Computed values

With r2SCAN+rVV10, we obtain for substitutional Pd on the Sb site (Pd_Sb) in orthorhombic antimony(III) selenide (on the 4c site with 5 Se neighbours at a mean 2.84 Å) a r_min(Pd–Se), charge state q = +1 of 2.43 Å, a Pd off-site displacement, q = +1 of 0.31 Å, a r_min(Pd–Se), charge state q = 0 of 2.52 Å, a Pd off-site displacement, q = 0 of 0.32 Å, a r_min(Pd–Se), charge state q = -1 of 2.50 Å and a Pd off-site displacement, q = -1 of 0.15 Å.